When cleavage on the (0001) plane of TaN (P-62m) (ε-phase structure, a cut that shares one atomic plane's atoms between the two sides, with N outermost on one side and Ta and N on the other) is calculated with PBEsol on rescaled r²SCAN geometries (remark: not checked against measurements; may be of another magnetic state; this cut was chosen for its relaxed work, and a flat one may break fewer bonds), the unrelaxed work of separation (both surfaces combined) is 8.32 J m-2 and the rigid-block cohesive strength estimated at the separation of maximum traction in r2SCAN is 64.7 GPa.

We ran RPBE on rescaled r²SCAN geometries on cleavage on the (0001) plane of IrAl₃ (P6₃/mmc, hexagonal) (Na₃As structure type, 1.24 Å gap between the cut planes, Al termination on both surfaces) (remark: not checked against measurements) and found that its unrelaxed work of separation (both surfaces combined) is 2.73 J m-2 and its rigid-block cohesive strength estimated at the separation of maximum traction in r2SCAN is 20.5 GPa.

We ran r2SCAN on cleavage on the (110) plane of BaTiO₃ (P4mm, tetragonal) (tetragonal perovskite structure, cleavage splitting one atomic plane between the two surfaces, O outermost on each) (remark: not checked against measurements; in r2SCAN the structure is unstable, or nearly so, even before it's strained; this cut was chosen for its relaxed work, and a flat one may break fewer bonds) and found that its unrelaxed work of separation (both surfaces combined) is 4.36 J m-2, its peak tensile stress in unrelaxed cleavage is 28.9 GPa, its critical opening δ_c at peak cohesive stress is 0.55 Å and its unrelaxed work of separation per bond broken is 1.05 eV.

We ran r²SCAN+rVV10 on r²SCAN geometries on cleavage on the (111) plane of AlSb (F4̄3m, cubic) (cleaved between atomic layers 2.67 Å apart, one surface Al-terminated and the other Sb-terminated) (remark: not checked against measurements; may depend on the slab's thickness) and found that its unrelaxed work of separation (both surfaces combined) is 2.42 J m-2.

When cleavage on the (100) plane of PdSi (Pnma) (MnP-type structure, axes b < a < c, cut between atomic planes 0.83 Å apart, with Si outermost on both sides) is calculated with r2SCAN (remark: not checked against measurements), the unrelaxed work of separation (both surfaces combined) is 3.58 J m-2, the peak tensile stress in unrelaxed cleavage is 25.4 GPa, the critical opening δ_c at peak cohesive stress is 0.6 Å and the unrelaxed work of separation per bond broken is 0.59 eV.

We ran r2SCAN on cleavage on the (11-20) plane of MoP (P6̄m2, hexagonal) (WC prototype, cleavage across a 1.62 Å interplanar gap, each surface terminated by both Mo and P) (remark: not checked against measurements; r2SCAN probably overstates the clean faces' magnetism) and found that its unrelaxed work of separation (both surfaces combined) is 5.66 J m-2, its peak tensile stress in unrelaxed cleavage is 40.7 GPa, its critical opening δ_c at peak cohesive stress is 0.6 Å and its unrelaxed work of separation per bond broken is 1.58 eV.

We ran PBEsol on rescaled r²SCAN geometries on cleavage on the (001) plane of RuO₂ (P4₂/mnm, tetragonal) (rutile structure, cleaved between atomic layers 1.55 Å apart, both surfaces terminated by Ru and O) (remark: not checked against measurements; alternating moments, which are left out, would lower it) and found that its unrelaxed work of separation (both surfaces combined) is 5.14 J m-2 and its rigid-block cohesive strength estimated at the separation of maximum traction in r2SCAN is 47.7 GPa.

We ran PBEsol on rescaled r²SCAN geometries on cleavage on the (111) plane of LiF (Fm3̄m, cubic) (cleaved between atomic layers 1.15 Å apart, one surface Li-terminated and the other F-terminated) (remark: not checked against measurements; may be of another magnetic state; may depend on the slab's thickness) and found that its unrelaxed work of separation (both surfaces combined) is 9.40 J m-2.

We ran RPBE on rescaled r²SCAN geometries on cleavage on the (0001) plane of Re (P6₃/mmc, hexagonal) (split where the atomic layer spacing is 2.23 Å) (remark: not checked against measurements; in r2SCAN the structure is unstable, or nearly so, even before it's strained) and found that its unrelaxed work of separation (both surfaces combined) is 5.41 J m-2 and its rigid-block cohesive strength estimated at the separation of maximum traction in r2SCAN is 40.4 GPa.

When cleavage on the (100) plane of ZrSi2 (Cmcm) (C49 structure, axes c < a < b, a cut that shares one atomic plane's atoms between the two sides, with 1 Zr and 1 Si per cell outermost on one side and 1 Zr and 3 Si per cell on the other) is calculated with PBEsol on rescaled r²SCAN geometries (remark: not checked against measurements; may be of another magnetic state; this cut was chosen for its relaxed work, and a flat one may break fewer bonds), the unrelaxed work of separation (both surfaces combined) is 4.59 J m-2 and the rigid-block cohesive strength estimated at the separation of maximum traction in r2SCAN is 27.3 GPa.